{"formula": "NbMn4P2", "sg": "P42/mnm", "case": "(001) surface, 3.6 Å film", "xc": "r2SCAN", "average nearest-neighbor distance ⟨dNN⟩ [Å]": 2.255, "slab thickness between the outermost nuclei [Å]": 2.112, "shortest interatomic distance [Å]": 2.118}
{"formula": "K4Hf5O12", "sg": "P-3m1", "case": "neutral K vacancy (site 2 of 2), 42-atom cell, from the pure elements", "xc": "MACE-MPA-0 (machine-learned potential)", "E_f [eV]": 3.5}
{"formula": "Sr2RuAgO6", "sg": "R3, No. 146", "case": "substitutional cesium on the strontium site (Cs_Sr) (6-fold site), 1 of 8 replaced", "xc": "r2SCAN", "total magnetic moment per cell [Bohr magnetons]": 3, "maximum spin magnetic moment on a single atom [Bohr magnetons]": 1.403}
{"formula": "PuOsB4", "sg": "Cmmm, No. 65", "case": "(0 1 0) slab, 4.7 Å thick film", "xc": "LDA", "remark": "not the ground state", "mean density of states in a window of roughly ±0.2 eV centred on EF [states/eV per atom]": 1.449, "DOS spin polarization near EF [%]": 74.21, "maximum spin magnetic moment on a single atom [Bohr magnetons]": 4.213}
{"formula": "MnPt3Cu", "sg": "Cmcm, No. 63", "case": "(0 1 0) slab, 9.2 Å thick film", "xc": "r2SCAN", "remark": "not the ground state", "average nearest-neighbor distance ⟨dNN⟩ [Å]": 2.644, "slab thickness between the outermost nuclei [Å]": 7.252, "shortest interatomic distance [Å]": 2.630}
{"formula": "TaRu3Al2", "sg": "P4/mmm, No. 123", "case": "(1 1 0) slab, 6.5 Å thick film", "xc": "mBEEF", "remark": "doubtful: it includes the strain energy of another functional's geometry", "surface energy per unit area [J m⁻²]": 2.7}
{"formula": "Mg2ZrO4", "sg": "C2/m, No. 12", "case": "neutral magnesium monovacancy (V_Mg), 42-atom supercell, elemental reference states", "xc": "r2SCAN", "E_f [eV]": 9.0}
{"formula": "AlPS4", "sg": "C2/m, No. 12", "case": "neutral sulfur monovacancy (V_S) (1-fold site), 48-atom supercell, elemental reference states", "xc": "SevenNet-l3i5+D3(BJ) (machine-learned potential)", "E_f [eV]": 2.0}